Calculated properties

With r2SCAN+rVV10, we obtain for Pd2S (Pmna) a calculated density of 8.32 g/cm3, a formation energy with respect to competing phases of 52 meV/atom, a cohesive energy per atom of 4.28 eV/atom and a density of states at the Fermi energy of 0.20 per eV per atom.
Calculations on MnSnVO6 (Pbcn, orthorhombic) with r2SCAN+U+rVV10 yield a calculated density of 5.59 g/cm3 and a formation energy with respect to competing phases of 29 meV/atom.